| formula | symmetry | system | theory | typical distance from Co to the nearest Co [Å] | typical distance from Co to the nearest Si [Å] | typical distance from Si to the nearest Si [Å] |
|---|---|---|---|---|---|---|
| CoSi₂ | No. 225 | site-exchange disorder, long-range order parameter 0.89, where 1 is ordered and 0 random, begun with parallel moments | PBEsol | 3.74 | 2.26 | 2.60 |